- gaseous AlF2Br: r²SCAN+rVV10 dimerisation energy (per dimer, negative if bound) -2.16 eV
- gaseous In(C2H5)3: RPBE//r²SCAN+rVV10 (remark: only r2SCAN+rVV10 has a lab check's verdict) dimerisation energy (per dimer, negative if bound) 0.48 eV
- gaseous GaBr3: HSE06-D3(BJ)//r²SCAN+rVV10 (remark: only r2SCAN+rVV10 has a lab check's verdict) dimerisation energy (per dimer, negative if bound) -0.97 eV